Calculated properties

A nanosheet of rhombohedral WSTe (space group R3m, rhombohedral) (2 monolayers) was studied in PBEsol+D3(BJ)+SOC (remark: doubtful), where its ionization potential (IP) equals 3.2 eV. A (11-20) slab of PtPdNi2 (thickness t ≈ 8 Å) was studied in r²SCAN, where its magnetization M equals 0.6 μB per atom. tetragonal BaIr2GaSn (space group P4/nmm, tetragonal) was studied in r²SCAN, where its density of electronic states g(E) within roughly 0.4 eV on either side of the Fermi level equals 0.443 states/eV per atom. Within HSE06, hexagonal Mg4LaCu (space group P-62m, hexagonal) is found to have a density of electronic states g(E) within roughly 0.4 eV on either side of the Fermi level of 0.517 states/eV per atom.